[DD-PBE0 on HSE06 geometries] alpha-quartz SiO2 in P3221, Al on Si's site next to As on Si's site, charge -1, spin 1/2, about C1 symmetry, nucleus: O with 2 Si at 1.62 Å, 4.19 Å from the atom with the most spin (remark: this charge is never the stable one): isotropic ¹⁷O HFCC = -3.80 MHz, ¹⁷O dipolar hyperfine coupling T (A∥ = a_iso + 2T) = -2.23 MHz, ¹⁷O nuclear quadrupole coupling e²Qq/h = -5.04 MHz, N↑ − N↓ in the atom's Voronoi cell = 0.011 electrons
[DD-PBE0 on HSE06 geometries] monoclinic HfO2 in P21/c, interstitial O, charge +1, spin 1/2, about C1 symmetry, nucleus: O with 3 Hf at 2.05 to 2.13 Å and 1 O at 2.30 Å, 2.3 Å from the atom with the most spin: isotropic ¹⁷O HFCC = -22.1 MHz, ¹⁷O dipolar hyperfine coupling T (A∥ = a_iso + 2T) = -17.1 MHz, ¹⁷O nuclear quadrupole coupling e²Qq/h = 1.11 MHz, N↑ − N↓ in the atom's Voronoi cell = 0.098 electrons
[r2SCAN on HSE06 geometries] wurtzite ZnO in P63mc, Cu on Zn's site next to a vacancy of Zn, charge +1, spin 2, about C1 symmetry, nucleus: O with 1 Cu at 1.94 Å and 3 Zn at 1.94 to 2.01 Å, 1.94 Å from the atom with the most spin (remark: the ground state is unsure; sensitive to the k-mesh; in a test radical the isotropic part was over 25% off the all-electron value): isotropic ¹⁷O HFCC = -4.83 MHz, ¹⁷O dipolar hyperfine coupling T (A∥ = a_iso + 2T) = 1.98 MHz
[PBEsol on HSE06 geometries] zinc-blende SiGe in F-43m, pair made of the hydrogen interstitial and the oxygen interstitial, an ordered alloy, charge 0, spin 1/2, about Cs symmetry, nucleus: O with 1 Si at 1.63 Å and 1 Ge at 1.85 Å, part of the defect, 2.6 Å from the atom with the most spin (remark: this charge is never the stable one): isotropic ¹⁷O HFCC = -61.7 MHz, ¹⁷O dipolar hyperfine coupling T (A∥ = a_iso + 2T) = -1.98 MHz, N↑ − N↓ in the atom's Voronoi cell = 0.036 electrons
[r2SCAN on HSE06 geometries] bixbyite In2O3 in Ia-3, Mg on In's site next to a vacancy of In, charge -1, spin 1/2, on the In site with 6 O at a mean 2.18 Å and the In site with 6 O at a mean 2.19 Å, about C1 symmetry, nucleus: O with 1 O at 1.31 Å and 1 In at 2.47 Å, with the most spin (remark: in a test radical the isotropic part was over 25% off the all-electron value): isotropic ¹⁷O HFCC = -73.5 MHz, ¹⁷O dipolar hyperfine coupling T (A∥ = a_iso + 2T) = -87.9 MHz
[PBEsol on HSE06 geometries] α-Al2O3 in R-3c, Ge on Al's site next to a vacancy of O, charge 0, spin 1/2, about C1 symmetry, nucleus: O with 4 Al at 1.86 to 1.99 Å, 3.82 Å from the atom with the most spin: isotropic ¹⁷O HFCC = -32.8 MHz, ¹⁷O dipolar hyperfine coupling T (A∥ = a_iso + 2T) = -3.62 MHz, ¹⁷O nuclear quadrupole coupling e²Qq/h = 2.25 MHz, N↑ − N↓ in the atom's Voronoi cell = 0.036 electrons
[PBEsol on HSE06 geometries] monoclinic ZrO2 in P21/c, titanium-on-zirconium substitution, charge +2, spin 1, about C1 symmetry, nucleus: O with 1 Ti at 2.11 Å and 2 Zr at 2.27 to 2.33 Å, with the most spin (remark: a lower, rearranged state exists): isotropic ¹⁷O HFCC = -11.7 MHz, ¹⁷O dipolar hyperfine coupling T (A∥ = a_iso + 2T) = -43.9 MHz, ¹⁷O nuclear quadrupole coupling e²Qq/h = -9.01 MHz, N↑ − N↓ in the atom's Voronoi cell = 0.619 electrons
[HSE06] HfZrO4 in Pc, Cu on Hf's site, polar orthorhombic phase, Hf and Zr in alternate (001) planes, charge +1, spin 2, about C1 symmetry, nucleus: O with 1 Cu at 2.04 Å, 1 Zr at 2.38 Å and 1 Hf at 2.39 Å, 2.04 Å from the atom with the most spin, mean of 2 alike (remark: this charge is never the stable one; a lower, rearranged state exists): isotropic ¹⁷O HFCC = -22.8 MHz, ¹⁷O dipolar hyperfine coupling T (A∥ = a_iso + 2T) = -30.1 MHz, ¹⁷O nuclear quadrupole coupling e²Qq/h = -13.5 MHz, quadrupolar asymmetry parameter η_Q = 0.28, N↑ − N↓ in the atom's Voronoi cell = 0.971 electrons, integrated s spin density inside the atomic PAW sphere = 0.018 electrons
[DD-PBE0 on HSE06 geometries] beta-Ga2O3 in C2/m, manganese-on-gallium substitution, charge 0, spin 2, on the Ga site with 6 O at a mean 2.00 Å, about C1 symmetry, nucleus: O with 3 Ga at 1.84 to 2.03 Å and 1 Mn at 2.21 Å, 2.21 Å from the atom with the most spin: isotropic ¹⁷O HFCC = -12.0 MHz, ¹⁷O dipolar hyperfine coupling T (A∥ = a_iso + 2T) = -2.41 MHz, N↑ − N↓ in the atom's Voronoi cell = 0.056 electrons
[r2SCAN on HSE06 geometries] sinoite (Si2N2O), antimony-on-silicon substitution, charge 0, spin 1/2, about C1 symmetry, nucleus: O with 1 Si at 1.64 Å and 1 Sb at 1.98 Å, 1.98 Å from the atom with the most spin (remark: in a test radical the isotropic part was over 25% off the all-electron value): isotropic ¹⁷O HFCC = -121 MHz, ¹⁷O dipolar hyperfine coupling T (A∥ = a_iso + 2T) = -37.3 MHz
[HSE06] rutile TiO2 in P42/mnm, gallium-on-titanium substitution, charge +1, spin 1, about Cs symmetry, nucleus: O with 2 Ti at 1.89 to 1.99 Å and 1 Ga at 1.97 Å, 2.77 Å from the atom with the most spin, mean of 2 alike: isotropic ¹⁷O HFCC = -3.07 MHz, ¹⁷O dipolar hyperfine coupling T (A∥ = a_iso + 2T) = 1.51 MHz, ¹⁷O nuclear quadrupole coupling e²Qq/h = -2.97 MHz, quadrupolar asymmetry parameter η_Q = 0.63, N↑ − N↓ in the atom's Voronoi cell = 0.030 electrons, integrated s spin density inside the atomic PAW sphere = 0.001 electrons
[DD-PBE0 on HSE06 geometries] MgO, nitrogen-on-oxygen substitution, charge 0, spin 1/2, about D3d symmetry, nucleus: O with 6 Mg at 2.10 to 2.12 Å, 2.96 Å from the atom with the most spin, mean of 6 alike: isotropic ¹⁷O HFCC = -6.78 MHz, ¹⁷O dipolar hyperfine coupling T (A∥ = a_iso + 2T) = -4.11 MHz, ¹⁷O nuclear quadrupole coupling e²Qq/h = -0.28 MHz, N↑ − N↓ in the atom's Voronoi cell = 0.022 electrons